DFT results

Ba2SrTaO6 in C2/m, (010) surface, 6.0 Å film / HISS / density of states within about 0.2 eV of the Fermi level: 0.638 states/eV per atom
tetragonal ReGa3 in P4_2/mnm, tetragonal, (1 0 0)-oriented surface, 6.5 Å thin film / PBEsol / density of states within about 0.2 eV of the Fermi level: 0.528 states/eV per atom